Computed values

Crystal & Space group & Case & Functional & Result \\
\hline
Li2HfWSe6 & R3 & - & HSE06@PBE & theoretical direct band gap 0.968 eV \\
Mo2SSe3 & - & sheet & DFT-r2SCAN & reciprocal of the direction-averaged inverse hole effective mass 0.600 mₑ \\